First-principles data

Crystal, System, Theory, Remark, Change in adsorption energy from the clean surface (positive if weaker) [eV]
MoCl₅ adsorbed on CH₃-precovered Mo(110) with 7.1 CH₃ per nm², lateral cell area: 1.12 nm², rev-vdW-DF2, "this method missed its lab check on clean surfaces; the layer rearranges into a higher form than its reference, and a lower one may exist; an adsorbed state may be short-lived; it may split as it lands", 4.23
NH₂NH on Ru(0001) in the presence of preadsorbed acac (1.9 ligands/nm²), "1.59 nm² cell, acac: acetylacetonate", rev-vdW-DF2, this method missed its lab check on clean surfaces; the clean surface's cell may differ in width, 0.18